Compound	Space group	Functional	Result
TiNbFe3Al	P63mc	r²SCAN	ΔHf -0.25 eV per atom
AcOI	P4/nmm	r²SCAN+rVV10	net magnetization 0.00 μB/atom